Computed values

formula & symmetry & system & functional & remark & result \\
\hline
W(110) with a (2×1) half-layer of O in threefold hollows & - & gain peak (mostly the antisymmetric C-H stretch of CH3 bonded to N) in the infrared difference spectrum (after less before, reacting groups only, field normal to the surface, 20 cm-1 line width) of the step SiMe3(NMe2) → SiMe3* + NMe2*, lateral cell size 1.1 nm² & r²SCAN+rVV10 & such values missed their lab check in r2SCAN+rVV10; the product may have lower forms & harmonic wavenumber 3079 cm-1 \\
polar orthorhombic ZrO$_{2}$ (space group Pca2_1) with 6.25% of the cations replaced by Mg and 6.25% by Mo & - & stress-free, one Zr$_{28}$Mg$_{2}$Mo$_{2}$O$_{64}$ SQS, homogeneous ferroelectric reversal, oxygen shifting across the cation planes via the Pbcm phase & HSE06 on r²SCAN+rVV10 geometries & - & theoretical bandgap (at the transition state) 3.22 eV \\
Au & - & vacancy-molybdenum pair (V$_{\mathrm{Au}}$–Mo$_{\mathrm{Au}}$), minimum-energy geometry along the jump path & DFT-PBEsol & - & local magnetic moment on the solute atom 1.6 μ_B; defect-induced change in total magnetic moment 2.6 μ_B \\
diffusion of the interstitial N along the coincidence interface of Si-terminated NiSi2(111) with Ti-terminated TiN(111) & - & matched at 7:12 surface cells, rotated by 10.9°, TiN strained by -2.8% and -2.8% & DFT-r2SCAN & this method missed its lab check; an idealized interface & migration energy along [-101] 1.42 eV; migration energy along [1-21] 1.42 eV; migration barrier along the easiest direction, referenced to bulk 1.00 eV; migration barrier in the easiest direction minus the bulk's, plus the segregation energy -1.28 eV \\
the reaction Ni(iPr-amd)2(g) + Al(CH3)3(g) + 1/2 H2(g) → NiAl(s) + 2 CH3CH(CH3)NC(CH3)NC(CH3)CH3(g) + 3 CH4(g) & - & iPr-amd: N,N'-diisopropylacetamidinate & optB88-vdW//rev-vdW-DF2 & this method missed its lab check, putting depositions too far uphill & ΔE$_{elec}$ of reaction -2.25 eV; Gibbs free energy of reaction at 200 °C and 1 bar partial pressure of each gas -4.02 eV; Gibbs free energy of reaction at 300 °C and 1 bar partial pressure of each gas -4.37 eV; Gibbs free energy of reaction at 400 °C and 1 bar partial pressure of each gas -4.71 eV \\
monoclinic HfO2 & P21/c & In on Hf's site next to interstitial Cu, charge -1, spin 1/2, about C1 symmetry, nucleus: Hf with 7 O at 2.04 to 2.28 Å, 4.36 Å from the atom with the most spin & DFT-HSE06 & hardly checked against measurements for such a metal; this charge is never the stable one; the orbital term is left out, and may be large; the isotropic part lacks core polarization & isotropic component of the ¹⁷⁷Hf hyperfine tensor 39.5 MHz; axial part (A∥ − A$_{iso}$)/2 of the ¹⁷⁷Hf hyperfine tensor 1.15 MHz \\
Al diffusion along the coincidence interface of Mo(110) with Ta-terminated WC-type TaN(0001) & - & 15:14 supercell match, relative rotation 0.4°, with the strain (1.4% and -0.7%) applied to TaN & DFT-PBEsol & the same calculation in r2SCAN missed its lab check; an idealized interface & relative energy of substitutional Al, referenced to the most stable Al state there 0.00 eV; substitutional aluminum–molybdenum vacancy pair energy relative to the most stable aluminum state there 2.73 eV \\
Ti_3 cluster on monolayer MoSe$_{2}$ & - & most stable flat-lying geometry & r²SCAN+rVV10 & - & smallest Ti-Ti separation within the cluster 2.65 Å; shortest distance to a surface Se atom 2.38 Å; overall charge state of the cluster from Bader charge analysis 2.47 e; total Hirshfeld spin moment of the cluster 0.0 μ_B; cluster/support interaction energy with the isolated cluster kept at its adsorbed geometry (positive for attraction) 5.62 eV \\
amorphous Si3N4 with 4.3 NH2 and 4.3 NH per nm² & - & etch step (*N)SiF3 + HF(g) → *NH + SiF4(g) (HF breaking the last Si-N back bond; once the site has reacted with 2 HF; the site also has a dative bond to *NH2), at the Si that starts bonded to F at 1.61, F at 1.61, F at 1.63, N at 1.73 and N at 2.15 Å, whose 1.73 Å bond breaks, 1.16 nm² cell & HSE06-D3(BJ)//r²SCAN+rVV10 with a CCSD(T) cluster correction & not checked against measurements; one patch of a glass that a learned potential made; one site of one small amorphous model; the surface is metastable, as it has a lower form & binding energy of the reactant to the surface (negative if bound) -0.82 eV \\
pristine CoSi$_{2}$(111) terminated by a complete Si–Co–Si triple layer & - & I atom (in I3Ti; bonded to Ti, and to Co and Si of the surface) of reacted TiI4 (split into I3Ti (on Co and Si) and I (on Co and Si)), areal coverage of 0.91 per square nanometer & r²SCAN on r²SCAN+rVV10 geometries & other products may be lower & net Bader charge of the iodine atom in the ground state -0.32 e; QTAIM charge of I in the presence of the core hole, including the hole's charge 0.03 e; adsorbate Bader electron gain in the core-hole state (overstates charge transfer) 0.76 \\
amorphous gallium zinc oxide with an atomic Ga:Zn ratio of 1:5 & - & O atom (bonded to 4 Zn at 1.94 to 2.09 Å), pristine structure from quench run 3 & LAK on r²SCAN geometries & such values missed their lab check; a learned potential made the glass & electric quadrupole coupling constant C_Q of the O-17 nucleus -2.47 MHz \\
reaction AlH(CH3)2* → AlH(CH3)* + CH3* on Al/Sc-terminated Al3Sc(111) precovered with 2.5 (MeCp) per nm² & - & simulation cell of 2.03 nm² in the surface plane & harmonic transition-state theory on RPBE//rev-vdW-DF2 & the surface itself rearranges; may include a further rebuilding of the surface & log10 k$_{b}$ (s⁻¹ per site, unit coverages) at 300 °C 7.6; common logarithm of the reaction probability per surface collision from the gas phase at 300 °C, layer blocking not included -11.4 \\
clean Ti(0001) & - & surface Ti atom (bonded to H and 9 Ti; 0.1 Å below the adsorbate-free surface's top heavy atom; one of 2 alike) beside reacted SiMe3Cl (split into C3H7Si (on Ti), 2 × H (on Ti) and Cl (on Ti)), areal coverage of 0.84 per square nanometer & PBEsol ΔSCF on r²SCAN+rVV10 geometries & its lab check passed, but had no case like this; other products may be lower & Ti 2p3/2 core-level binding energy relative to E$_{F}$ (calibrated against one experimental peak) 453.60 eV; ΔBE(Ti 2p3/2) vs. the substrate peak -0.13 eV \\
Al(acac)(CH$_{3}$)(ads) → Al(CH$_{3}$)(ads) + acac(ads) on Ru(10-11) & - & acac: acetylacetonate & rev-vdW-DF2 & this method missed its lab check; the barrier may be too low, as DFT didn't follow the whole path & E$_{a}$ from the adsorbed reactant 1.09 eV \\
surface reaction IrCl(CO)$_{3}$_ads → IrCl(CO)$_{2}$_ads + CO_ads on Ir(111) with a B precoverage of 21.3 × 10¹⁴ atoms/cm² & - & simulation cell of 1.03 nm² in the surface plane & r²SCAN+rVV10//rev-vdW-DF2 & the same calculation in rev-vdW-DF2 missed its lab check on clean surfaces' barriers; the surface itself rearranges; an adsorbed state may be short-lived; the barrier may be too high, as the path starts above the reactants' lowest state; the search may have missed a lower arrangement of the layer & E$_{a}$ from the adsorbed reactant 1.09 eV \\
reaction Ru(EtCp)2* → Ru(cyclo[C(CHCH3)CHCHCHCH])(EtCp)* + H* on Al-terminated RuAl(100) precovered with 1.9 CH3CH(CH2)CH3 per nm² & - & simulation cell of 1.61 nm² in the surface plane & RPBE//rev-vdW-DF2 & - & transition-state destabilization relative to the clean surface, both energies referenced to the gas (positive = less stable) 0.03 eV \\